Simulation summary

We ran DFT (PBEsol) on CsSbSr [P4/nmm] (remark: doubtful) and found that its hole mass (harmonic mean over directions) is 0.946 m_e. Experiment gives SiO2 (phase not stated) at ambient pressure a band gap of 9.0 eV (indirect). When orthorhombic tridymite (silica) [C222_1] (at 3 GPa) is calculated with DFT (LDA), the theoretical band gap is 6.06 eV.